{"formula": "BN2Sb", "sg": "P-4m2", "xc": "DFT (PBEsol)", "lowest zone-center optical phonon frequency (negative if imaginary) [cm⁻¹]": 183.0}